Calculated properties

HSE06 run on triclinic Sn2Ta3SbO12 in P1 finished: computed electronic band gap = 2.9 eV
HSE06 run on trigonal Ge3SSeTe4 in P3m1 (remark: doubtful: it includes the strain energy of another functional's geometry) finished: formation energy = 0.1 eV per atom
rVV10 run on monoclinic Ti2IClBr4 in Pm, with the lattice vectors of Zr2IClBr4 (remark: without LO-TO splitting) finished: ω_max(Γ) = 331 cm^-1
PBEsol run on orthorhombic In2B3P5 in Imm2 finished: lowest Γ-point phonon frequency excluding acoustic modes (imaginary reported as negative) = 41.27 cm^-1